(11-20) 180° domain wall in wurtzite ZnO, (11-20) armchair IDB, ε_xx = ε_yy = -2% with z ∥ c
functional: HSE06 on r2SCAN+rVV10 geometries
remark: not checked against measurements
wall energy: 186.6 mJ/m²
barrier for the whole wall to move one step: 167.0 mJ/m²

dissociation of adsorbed SiH3CH3 into adsorbed CH3 and SiH3 on the Si-terminated (112) surface of tetragonal WSi2
functional: harmonic transition-state theory on r2SCAN+rVV10//rev-vdW-DF2
remark: the same calculation in rev-vdW-DF2 missed its lab check on barriers
log10 of the forward rate constant in s⁻¹ (200 °C): -1.3
log10 of the forward rate constant in s⁻¹ (300 °C): 0.9
log10 of the forward rate constant in s⁻¹ (400 °C): 2.4
log10 of the backward rate constant in s⁻¹ (300 °C, per site at unit coverages): -10.4
log10 of the reaction probability per collision from the gas (300 °C): -11.2

amorphous Nb2O5, reaction Nb-O + H2O → Nb-OH + H-O of one molecule with one Nb-O bond, at one 1.91 Å bond picked as typical, with the attacked Nb bonded to 5 O, and the leaving O to 2 Nb at an angle of 151° to the bond
functional: PBE0-D3(BJ) on r2SCAN+rVV10 geometries
remark: barely checked against measurements; a learned potential made the glass; other bonds change too; probably about 0.2 eV too low, to judge by coupled cluster on molecules; the search is unsure in glasses with a metal; the attacked bond doesn't fully break
transition-state energy (relative to the free gas and the empty glass): 0.76 eV

densified amorphous SiO2, one NH3 molecule, at one cell's bottleneck, in a ring of 8 Si and 8 O atoms, centred 1.74 Å from the nearest atom of the undisturbed glass, closest contact H to O 1.82 Å, at the transition state
functional: r2SCAN+rVV10
remark: the glass is a bond-switching model; one of the path's saddles is unconfirmed, so the barrier may be too low; a lower path may be missing
Bader charge of the molecule: 0.05 e
longest bond length in the molecule: 1.023 Å
largest displacement of an atom of the glass: 0.72 Å
strain energy of the glass: 2.50 eV